Computed values

F-43m GaAs containing 3.4×10²⁰ cm⁻³ of Te_As defects (1.56% of As sites), regular array of uncharged dopant atoms, r2SCAN-optimized cell of the undoped host, site point group -43m by DFT (r2SCAN) (remark: not checked against measurements) -> average Te nearest-neighbor distance 2.679 Å, shift of Te away from its nominal lattice site 0.00 Å, average distance from the original host atom to its nearest neighbors before substitution 2.454 Å
Si3Ge (P-4m2) with Te on 2.08% of the Ge sites (2.5×10²⁰ cm⁻³), ordered alloy, periodic array of neutral dopants, at the undoped r2SCAN lattice, site symmetry -42m by DFT (r2SCAN) (remark: not checked against measurements) -> average Te nearest-neighbor distance 2.666 Å, shift of Te away from its nominal lattice site 0.00 Å, average distance from the original host atom to its nearest neighbors before substitution 2.396 Å
GaN (space group P63mc) with 2.08% Te occupancy of the N sites (9.2×10²⁰ Te atoms per cm³), regular array of uncharged dopant atoms, r2SCAN-optimized cell of the undoped host, site point group 3m by DFT (r2SCAN) (remark: not checked against measurements) -> average Te nearest-neighbor distance 2.434 Å, minimum nearest-neighbour distance of Te 2.429 Å, maximum nearest-neighbour distance of Te 2.450 Å, shift of Te away from its nominal lattice site 0.06 Å, average distance from the original host atom to its nearest neighbors before substitution 1.948 Å